Calculated properties

Crystal	Space group	Method	V/N [Å³/atom]
AcIr2P	P6_222, No. 180	r2SCAN meta-GGA	19.6
CrB-type SiY	-	DFT (PBE)	21.7
In3Rh	P4_2/mnm, No. 136	r2SCAN meta-GGA	22.2
Ac3InN	Pm-3m, No. 221	r2SCAN+rVV10	30.3